When PdAu$_{2}$In (space group P3m1) (under 8 GPa) is calculated with revTPSS, the density of states within about 0.2 eV of the Fermi level is 0.352 states/eV per atom and the mean Fermi velocity is 7.747 10⁵ m/s. When Ag$_{2}$MgPb (space group P6$_{3}$/mmc) is calculated with WC+SOC, the density of states within about 0.2 eV of the Fermi level is 0.266 states/eV per atom. When MnNbSe$_{4}$ (space group P-6m2) is calculated with DFT-LDA, the density of states within about 0.2 eV of the Fermi level is 0.848 states/eV per atom, the spin polarisation near the Fermi level is 22.41 % and the largest spin moment on one atom is 1.430 μB. When TaV$_{3}$N$_{4}$ (space group R-3m) is calculated with DFT-LDA, the density of states within about 0.2 eV of the Fermi level is 0.701 states/eV per atom. When Ni$_{3}$Si (space group Pm-3m) is calculated with DFT (PBE) (remark: doubtful), the density of states within about 0.2 eV of the Fermi level is 0.461 states/eV per atom. When HfNbN$_{2}$ (space group P-6m2) (under biaxial strain of +0.5% in the (0001) plane) is calculated with TPSS, the density of states within about 0.2 eV of the Fermi level is 0.361 states/eV per atom and the mean Fermi velocity is 4.467 10⁵ m/s. We ran rev-vdW-DF2 on In$_{3}$GaSe$_{4}$ (space group Cmmm) (+3% uniaxial strain parallel to [001]) and found that its density of states within about 0.2 eV of the Fermi level is 0.381 states/eV per atom. When LaIrGe (space group I4$_{1}$md) is calculated with DFT (PBEsol), the density of states within about 0.2 eV of the Fermi level is 0.513 states/eV per atom. We ran AM05 on La$_{2}$MoSbSe$_{2}$ (space group P-4m2) and found that its density of states within about 0.2 eV of the Fermi level is 0.869 states/eV per atom. When ZrCoH$_{2}$ (space group Cmmm) is calculated with TPSS, the density of states within about 0.2 eV of the Fermi level is 0.479 states/eV per atom. We ran DFT (PBE) on HfMnGa$_{2}$ (space group Cmmm) (at the lattice parameters of TiMnGa$_{2}$) and found that its density of states within about 0.2 eV of the Fermi level is 0.544 states/eV per atom, its spin polarisation near the Fermi level is -4.31 % and its largest spin moment on one atom is 2.209 μB. When HgGeF$_{6}$ (space group P4/mmm) is calculated with PBE+D3, the density of states within about 0.2 eV of the Fermi level is 0.106 states/eV per atom.